A surface Al atom (bonded to 3 O, and to N of the adsorbate; 2.2 Å below the adsorbate-free surface's top heavy atom) beside the adsorbed product of the step O-H* + SiH(NMe2)3 → O-SiH(NMe2)2* + HNMe2 on chlorinated α-Al$_2$O$_3$(0001) surface with 5.1 nm⁻² terminal Cl and 5.1 nm⁻² bridging OH (adsorbate coverage of 0.73 per nm²) was studied in PBEsol ΔSCF on r²SCAN+rVV10 geometries (remark: its lab check passed, but had no case like this; the product may have lower forms), where its core-level Al 2p3/2 binding-energy shift (relative to the substrate's own line) equals 0.02 eV.